Al2NP (space group P-4m2), ordered, space group Pm, 67% unlike pairs by r²SCAN+D3(BJ) → volume 14.6 Å³ per atom